{"compound": "amorphous In-Ga-Zn oxide (In:Ga:Zn = 4:1:1)", "system": "O atom (neighbours Ga at 1.80 Å (which has 4 O), Ga at 1.91 Å (5 O), In at 2.08 Å (5 O)), defect-free, quenched sample 6", "method": "r²SCAN ΔSCF", "remark": "not checked against measurements; a learned potential made the glass", "O 1s core-level binding energy shift relative to the O average in the defect-free film [eV]": 0.45}
{"compound": "clean β-Si₃N₄(101̄0) slab", "system": "O atom (bonded to 2 H, and to Si of the surface) of intact adsorbed H2O, 0.76 nm⁻² coverage", "method": "HSE06 ΔSCF on r²SCAN+rVV10 geometries", "remark": "not checked against measurements; less sure, as electrons probably drifted into a level that the hole pulls down", "O 1s chemical shift referenced to the oxygen atom bonded to 2 H in the free H₂O molecule [eV]": 3.16}
{"compound": "a-InZnO (In:Zn = 1:2)", "system": "O atom (neighbours Zn at 1.92 Å (which has 4 O), Zn at 1.93 Å (4 O), In at 2.08 Å (6 O)), pristine structure from quench run 4", "method": "r²SCAN ΔSCF", "remark": "not checked against measurements; a learned potential made the glass", "O 1s core-level binding energy shift relative to the O average in the defect-free film [eV]": -0.44}
{"compound": "SiO₂/strained-Si₀.₇₅Ge₀.₂₅(110) (in-plane lattice constant of Si)", "system": "O atom (bonded to 2 Si at 1.60 Å with an angle of 122°; 4.0 Å from the defect's centre; 2.6 Å into the amorphous SiO2 from the interface) at a Si dangling bond (backed by three Si, a centre of the Pb family) with N in place of the Si (charge 0; 1.2 Å into the Si0.75Ge0.25 from the interface) in a stack", "method": "HSE06 ΔSCF", "remark": "atoms' shifts narrowly missed their lab check; one small model of the interface", "ΔBE(O 1s) vs. the interior mean of defect-free amorphous SiO₂ [eV]": -0.52}
{"compound": "beta-gallium(III) oxide", "system": "Sn_Ga–Mg_Ga complex, charge 0, on the Ga site with 6 O at 1.94 to 2.07 Å, atom: O with 1 Ga at 1.82 Å, 1 Sn at 1.99 Å and 1 Mg at 2.04 Å, 2.0 Å from the defect", "method": "HSE06 ΔSCF on r²SCAN geometries", "remark": "such values missed their lab check", "oxygen 1s core-electron binding energy minus its value at the same site in the defect-free lattice [eV]": -0.07, "O 1s core-level shift with respect to the site-averaged pristine bulk value [eV]": -0.30}
{"compound": "o-phase Hf₀.₅Zr₀.₅O₂(100) on an amorphous SiO₂ layer", "system": "O atom (bonded to 1 Al at 1.74 Å and 1 Zr at 1.89 Å with an angle of 127°; bonded to the added Al; 0.5 Å into the orthorhombic Hf0.5Zr0.5O2 from the interface) at an O vacancy with 2 Al in place of Hf and Zr beside it (charge 0; 1.1 Å into the orthorhombic Hf0.5Zr0.5O2 from the interface) in a stack", "method": "r²SCAN ΔSCF on HSE06 geometries", "remark": "atoms' shifts narrowly missed their lab check; one small model of the interface; the alloy is an ordered stand-in", "O 1s BE shift with respect to the mean line of pristine o-Hf₀.₅Zr₀.₅O₂ [eV]": -0.78}
{"compound": "amorphous oxide with a metal composition of In:Ga:Zn = 3:1:2", "system": "O atom (neighbours Ga at 1.93 Å (which has 5 O), In at 2.18 Å (6 O), In at 2.20 Å (6 O), In at 2.23 Å (5 O); 3.97 Å from the defect) at an O vacancy with one H 2.0 Å away (charge -1; as H on metal; the missing O was bonded to 3 In; the metals nearest to the vacant site are In at 1.7 Å, In at 1.7 Å, In at 2.2 Å, Ga at 3.6 Å and Ga at 3.6 Å)", "method": "LAK ΔSCF on r²SCAN geometries", "remark": "not checked against measurements; a learned potential made the glass; metals trap two of the electrons, and in HSE06 such forms are almost never as stable as charge +1; without the cell's charged background, about 0.2 eV higher per unit of positive charge", "O 1s core-level binding energy shift relative to the O average in the defect-free film [eV]": -0.37}
{"compound": "amorphous oxide with a metal composition of In:Ga:Zn = 2:3:1", "system": "O atom (neighbours Ga at 1.90 Å (which has 3 O), In at 2.15 Å (6 O), In at 2.20 Å (5 O); 3.25 Å from the defect) at an O vacancy (charge 0; the missing O was bonded to 2 Ga and 1 Zn; nearest metals Ga at 1.6 Å, Ga at 1.7 Å, Zn at 2.7 Å, Ga at 3.4 Å and Zn at 3.5 Å)", "method": "HSE06 ΔSCF on r²SCAN geometries", "remark": "not checked against measurements; a learned potential made the glass", "O 1s core-level binding energy shift relative to the O average in the defect-free film [eV]": -0.71}
{"compound": "a-Al₂O₃/a-SiO₂ stack", "system": "O atom (bonded to 1 Si at 1.70 Å and 2 Al at 1.78 to 1.86 Å; 4.0 Å from the defect's centre; 0.6 Å into the amorphous Al2O3 from the interface) at an O vacancy with added 2 H (charge +4; 2.4 Å into the amorphous Al2O3 from the interface) in a stack", "method": "PBEsol ΔSCF on HSE06 geometries", "remark": "atoms' shifts narrowly missed their lab check; one small model of the interface; includes a wider rearrangement of the stack; an unsure alignment; atoms move off their sites; the passivant doesn't stay bonded at the defect", "O 1s core-level shift relative to the same atom in the defect-free structure [eV]": 1.74, "initial-state O 1s binding energy shift relative to the same atom in the defect-free structure [eV]": 1.79, "final-state contribution to the O 1s core-level shift relative to the same atom without the defect [eV]": -0.05}
{"compound": "a-HfO₂/a-In₃GaZn₂O₈ stack", "system": "O atom (bonded to 2 Hf at 2.00 to 2.06 Å and 1 Zn at 2.01 Å; 1.0 Å from the defect's centre; 0.9 Å into the amorphous HfO2 from the interface) at an O vacancy (charge +2; 0.1 Å into the amorphous HfO2 from the interface) in a stack", "method": "HSE06 ΔSCF", "remark": "atoms' shifts narrowly missed their lab check; one small model of the interface; includes a wider rearrangement of the stack; atoms move off their sites", "ΔBE(O 1s) vs. the interior mean of defect-free amorphous HfO₂ [eV]": 0.93}
{"compound": "a-ZrO₂/a-SiO₂ stack", "system": "O atom (bonded to 2 Zr at 1.90 to 2.00 Å with an angle of 120°; 2.4 Å from the defect's centre; 0.2 Å into the amorphous SiO2 from the interface) at interstitial H (charge -1; 2.5 Å into the amorphous SiO2 from the interface) in a stack", "method": "PBEsol ΔSCF on HSE06 geometries", "remark": "atoms' shifts narrowly missed their lab check; one small model of the interface", "O 1s core-level shift relative to the same atom in the defect-free structure [eV]": -1.62, "initial-state O 1s binding energy shift relative to the same atom in the defect-free structure [eV]": -0.99, "final-state contribution to the O 1s core-level shift relative to the same atom without the defect [eV]": -0.63}
{"compound": "amorphous oxide with a metal composition of In:Ga:Zn = 2:1:3", "system": "O atom (neighbours Ga at 1.84 Å (which has 4 O), Zn at 2.01 Å (3 O), Zn at 2.07 Å (4 O), In at 2.23 Å (6 O); 2.29 Å from the defect) at an O vacancy (charge +2; the missing O was bonded to 1 Ga and 2 Zn; nearest metals Zn at 2.0 Å, Ga at 2.4 Å, Zn at 2.7 Å, Zn at 2.8 Å and Ga at 3.3 Å)", "method": "r²SCAN ΔSCF", "remark": "not checked against measurements; a learned potential made the glass; includes a lasting rearrangement of the glass; without the cell's charged background, about 0.2 eV higher per unit of positive charge", "O 1s core-level binding energy shift relative to the O average in the defect-free film [eV]": 0.46}
{"compound": "amorphous In-Ga-Zn oxide (In:Ga:Zn = 1:1:2)", "system": "O atom (of those within 4 Å) whose 1s level changes most at an O vacancy (charge 0)", "method": "LAK ΔSCF on r²SCAN geometries", "remark": "not checked against measurements; a learned potential made the glass; some sites may ionize in a larger cell; some sites aren't minima in HSE06; some sites include a lasting rearrangement of the glass", "mean O 1s binding energy of the 3 sites bound to 1 In, 1 Ga and 1 Zn minus that of all O atoms in the defect-free film [eV]": -0.16, "mean O 1s binding energy of the 7 sites bound to 1 In, 1 Ga and 2 Zn minus that of all O atoms in the defect-free film [eV]": 0.04}
{"compound": "clean Pt(111) surface", "system": "O atom (bonded to 3 Pt of the surface) of reacted O3 (split into O2 (on Pt) and O (on Pt)), 0.94 nm⁻² coverage", "method": "RPBE ΔSCF on r²SCAN+rVV10 geometries", "remark": "not checked against measurements; other products may be lower", "O 1s XPS BE shift (ref. O bonded to O in O₃ gas, adsorbate-free surface WF added) [eV]": -6.01}
{"compound": "bare Ir(111)", "system": "O atom (bonded to C and Ti, and to Ir of the surface; one of 3 alike) of intact adsorbed Ti(OMe)4, coverage 0.98 per nm²", "method": "r²SCAN ΔSCF on r²SCAN+rVV10 geometries", "remark": "not checked against measurements", "core-level O 1s binding-energy shift (relative to O bonded to C and Ti in gaseous Ti(OMe)4, after adding the adsorbate-free surface's work function) [eV]": -0.46, "initial-state part of the O 1s shift (relative to O bonded to C and Ti in gaseous Ti(OMe)4, after adding the adsorbate-free surface's work function) [eV]": 2.10, "final-state (screening) part of the O 1s shift (relative to O bonded to C and Ti in gaseous Ti(OMe)4, after adding the adsorbate-free surface's work function) [eV]": -2.56}
{"compound": "amorphous HfO2 on amorphous In2O3", "system": "O atom (bonded to 1 H at 0.97 Å and 2 In at 2.08 to 2.19 Å; bonded to the added H; 3.2 Å into the amorphous In2O3 from the interface) at an In vacancy with added 3 H (charge +2; 3.5 Å into the amorphous In2O3 from the interface) in a stack", "method": "PBEsol ΔSCF on HSE06 geometries", "remark": "atoms' shifts narrowly missed their lab check; one small model of the interface; includes a wider rearrangement of the stack", "ΔBE(O 1s) vs. the interior mean of defect-free amorphous In₂O₃ [eV]": 1.10, "initial-state contribution to the O 1s core-level shift relative to the mean line position inside defect-free amorphous In₂O₃ [eV]": 0.19, "O 1s final-state shift, referenced to the mean peak position in the interior of the pristine amorphous In₂O₃ [eV]": 0.91}
{"compound": "TiN(001)/a-Ta₂O₅/TiN(001) stack with 5.2 extra O atoms per nm²", "system": "O atom (bonded to 2 Ta at 1.88 to 1.97 Å with an angle of 138°; 2.5 Å from the defect's centre; 4.1 Å into the amorphous Ta2O5 from the electrode's outer plane) at interstitial O (1.8 Å into the amorphous Ta2O5 from the electrode's outer plane) in a stack", "method": "r²SCAN ΔSCF", "remark": "atoms' shifts narrowly missed their lab check; one small model of the interface; includes a wider rearrangement of the stack; the shift's zero is unsure by a few tenths of an eV", "O 1s XPS chemical shift from the mean binding energy 3–5.5 Å from the metal electrode in defect-free amorphous Ta₂O₅ [eV]": -0.21}
{"compound": "a-InZnO (In:Zn = 1:5)", "system": "O atom (neighbours Zn at 1.88 Å (which has 4 O), Zn at 1.99 Å (5 O), Zn at 2.03 Å (5 O), Zn at 2.13 Å (5 O)), pristine structure from quench run 4", "method": "r²SCAN ΔSCF", "remark": "not checked against measurements; a learned potential made the glass", "O 1s core-level binding energy shift relative to the O average in the defect-free film [eV]": -0.52}
{"compound": "amorphous In-Ga oxide (In:Ga = 2:1)", "system": "O atom (neighbours Ga at 1.86 Å (which has 4 O), In at 2.11 Å (5 O), In at 2.11 Å (6 O); 2.78 Å from the defect) at an O vacancy (charge +2; the missing O was bonded to 3 In and 1 Ga; nearest metals In at 2.4 Å, Ga at 2.5 Å, In at 2.5 Å, In at 2.6 Å and Ga at 3.3 Å)", "method": "r²SCAN ΔSCF", "remark": "not checked against measurements; a learned potential made the glass; includes a lasting rearrangement of the glass; without the cell's charged background, about 0.2 eV higher per unit of positive charge", "O 1s core-level binding energy shift relative to the O average in the defect-free film [eV]": 0.47}
{"compound": "amorphous oxide with a metal composition of In:Ga:Zn = 3:2:1", "system": "O atom (neighbours Ga at 1.86 Å (which has 4 O), In at 2.14 Å (5 O), In at 2.17 Å (5 O); 2.06 Å from the defect) at an O vacancy (charge +2; the missing O was bonded to 3 In; nearest metals In at 2.0 Å, In at 2.3 Å, In at 2.4 Å, Ga at 3.1 Å and Ga at 3.4 Å)", "method": "r²SCAN ΔSCF", "remark": "not checked against measurements; a learned potential made the glass; without the cell's charged background, about 0.2 eV higher per unit of positive charge", "O 1s core-level binding energy shift relative to the O average in the defect-free film [eV]": 0.72}
{"compound": "amorphous InGaZnO4", "system": "O atom (neighbours Zn at 1.95 Å (which has 4 O), Zn at 1.98 Å (3 O), In at 2.08 Å (5 O), Zn at 2.23 Å (5 O); 2.74 Å from the defect) at an O vacancy with one H 4.2 Å away (charge -1; as H on metal; the missing O was bonded to 2 In, 1 Ga and 1 Zn; the metals nearest to the vacant site are In at 1.6 Å, In at 2.0 Å, Zn at 2.2 Å, Ga at 3.3 Å and Ga at 3.4 Å)", "method": "r²SCAN ΔSCF", "remark": "not checked against measurements; a learned potential made the glass; metals trap two of the electrons, and in HSE06 such forms are almost never as stable as charge +1; without the cell's charged background, about 0.2 eV higher per unit of positive charge", "O 1s core-level binding energy shift relative to the O average in the defect-free film [eV]": -0.33}
{"compound": "a-HfO₂/a-Al₂O₃ stack", "system": "O atom (bonded to 4 Hf at 2.11 to 2.83 Å; 4.6 Å from the defect's centre; 5.9 Å into the amorphous HfO2 from the interface) at an O vacancy (charge +2; 5.1 Å into the amorphous HfO2 from the interface) in a stack", "method": "r²SCAN ΔSCF on HSE06 geometries", "remark": "atoms' shifts narrowly missed their lab check; one small model of the interface; includes a wider rearrangement of the stack", "ΔBE(O 1s) vs. the interior mean of defect-free amorphous HfO₂ [eV]": -0.02}
{"compound": "HfO2/SiO2 on Si(001)", "system": "O atom (bonded to 2 Si at 1.61 to 1.65 Å with an angle of 148°; 2.2 Å from the defect's centre; 1.1 Å into the amorphous SiO2 from the Si/SiO2 interface at the channel's upper face) at an O vacancy (charge 0; 0.1 Å into the amorphous SiO2 from the Si/SiO2 interface at the channel's upper face) in a stack", "method": "HSE06 ΔSCF", "remark": "atoms' shifts narrowly missed their lab check; one small model of the interface", "O 1s core-level shift relative to the same atom in the defect-free structure [eV]": -0.07}
{"compound": "clean monoclinic HfO₂(1̄11) slab", "system": "O atom (in C12H10Co2O6; bonded to C, and to Hf of the surface; O-C 1.17 Å, O-surface Hf 2.55 Å; one of 2 alike) of reacted dicobalt hexacarbonyl tert-butylacetylene (rearranged), 0.76 nm⁻² coverage", "method": "r²SCAN ΔSCF on r²SCAN+rVV10 geometries", "remark": "not checked against measurements; other products may be lower; less sure, as electrons probably drifted into a level that the hole pulls down", "core-level O 1s binding-energy shift (relative to O bonded to C in gaseous CCTBA) [eV]": -0.61, "final-state (screening) part of the O 1s shift (relative to O bonded to C in gaseous CCTBA) [eV]": -1.27}
{"compound": "m-HfO₂(001)/a-SiO₂ heterostructure", "system": "O atom (bonded to 1 H at 0.97 Å and 2 Hf at 2.03 to 2.18 Å; bonded to the added H; 0.1 Å into the monoclinic HfO2 from the interface) at an O vacancy with added 2 H (charge +4; 0.5 Å into the amorphous SiO2 from the interface) in a stack", "method": "HSE06 ΔSCF", "remark": "atoms' shifts narrowly missed their lab check; one small model of the interface; atoms move off their sites; the passivant doesn't stay bonded at the defect", "O 1s core-level shift relative to the same atom in the defect-free structure [eV]": 3.74}
{"compound": "amorphous oxide with a metal composition of In:Ga:Zn = 1:3:2", "system": "O atom (of a hydroxyl; neighbours Zn at 1.94 Å (which has 5 O), In at 2.13 Å (4 O); H at 0.977 Å; 0.98 Å from the defect) at interstitial H (charge -1; as a hydroxyl; nearest metals Zn at 2.3 Å, Zn at 2.4 Å, Ga at 2.6 Å, In at 2.6 Å and In at 3.0 Å)", "method": "LAK ΔSCF on r²SCAN geometries", "remark": "a learned potential made the glass; metals trap two of the electrons, and in HSE06 such forms are almost never as stable as charge +1; without the cell's charged background, about 0.2 eV higher per unit of positive charge", "O 1s core-level binding energy shift relative to the O average in the defect-free film [eV]": 0.36}
{"compound": "SiO2 on the polar faces of 4H-SiC", "system": "O atom (bonded to 1 Si at 1.60 Å and 1 Sb at 2.01 Å with an angle of 112°; bonded to the added Sb; 2.9 Å into the amorphous SiO2 from the interface at the Si face (0001) of 4H-SiC) at a Si dangling bond (backed by three O) with Sb in place of the Si (charge 0; 4.8 Å into the amorphous SiO2 from the interface at the Si face (0001) of 4H-SiC) in a stack", "method": "HSE06 ΔSCF", "remark": "atoms' shifts narrowly missed their lab check; one small model of the interface", "O 1s core-level shift relative to the same atom in the defect-free structure [eV]": -1.00}
{"compound": "α-cristobalite SiO₂(101) slab with single (Q3) silanols at a coverage of 4.9 nm⁻²", "system": "O atom (in C4H10O2Sb; bonded to C and Sb) of the adsorbed product of the step O-H* + Sb(OEt)3 → O-Sb(OEt)2* + EtOH, 0.61 nm⁻² coverage", "method": "r²SCAN ΔSCF on r²SCAN+rVV10 geometries", "remark": "not checked against measurements; the product may have lower forms; less sure, as electrons probably drifted into a level that the hole pulls down", "core-level O 1s binding-energy shift (relative to O bonded to C and Sb in gaseous Sb(OEt)3) [eV]": -0.14, "final-state (screening) part of the O 1s shift (relative to O bonded to C and Sb in gaseous Sb(OEt)3) [eV]": -0.58}
{"compound": "a-ZrO₂/a-Al₂O₃ stack", "system": "O atom (bonded to 3 Zr at 2.03 to 2.19 Å; 2.3 Å from the defect's centre; 1.5 Å into the amorphous ZrO2 from the interface) at an O vacancy (charge 0; 0.1 Å into the amorphous Al2O3 from the interface) in a stack", "method": "r²SCAN ΔSCF on HSE06 geometries", "remark": "atoms' shifts narrowly missed their lab check; one small model of the interface", "ΔBE(O 1s) vs. the interior mean of defect-free amorphous ZrO₂ [eV]": -0.40}
{"compound": "a-Al₂O₃/a-InGa₃Zn₂O₈ stack", "system": "O atom (bonded to 1 H at 0.99 Å, 1 Al at 1.79 Å and 1 Ga at 2.04 Å; bonded to the added H; 0.8 Å into the amorphous InGa3Zn2O8 from the interface) at interstitial H (charge +1; 1.6 Å into the amorphous InGa3Zn2O8 from the interface) in a stack", "method": "r²SCAN ΔSCF on HSE06 geometries", "remark": "atoms' shifts narrowly missed their lab check; one small model of the interface", "O 1s core-level shift relative to the same atom in the defect-free structure [eV]": 1.93}
{"compound": "Al2O3 on cation-terminated In0.5Ga0.5As(001)", "system": "O atom (bonded to 1 Si at 1.57 Å and 1 Al at 1.90 Å with an angle of 151°; bonded to the added Si; 0.4 Å into the amorphous Al2O3 from the interface) at a Ga dangling bond (backed by two As and one O) with Si in place of the Ga (charge +2; 0.9 Å into the In0.5Ga0.5As from the interface) in a stack", "method": "r²SCAN ΔSCF on HSE06 geometries", "remark": "atoms' shifts narrowly missed their lab check; one small model of the interface; the alloy is an ordered stand-in; includes a wider rearrangement of the stack; the defect has rebonded away from its first site", "O 1s core-level shift relative to the same atom in the defect-free structure [eV]": 1.14}
{"compound": "baddeleyite (zirconium dioxide)", "system": "Si_Zr–Mg_Zr complex, charge -2, atom: O with 1 Si at 1.64 Å, 1 Mg at 2.01 Å and 1 Zr at 2.07 Å, 1.6 Å from the defect", "method": "PBEsol ΔSCF on r²SCAN geometries", "remark": "such values missed their lab check", "oxygen 1s core-electron binding energy minus its value at the same site in the defect-free lattice [eV]": 0.31, "O 1s core-level shift with respect to the site-averaged pristine bulk value [eV]": 0.08}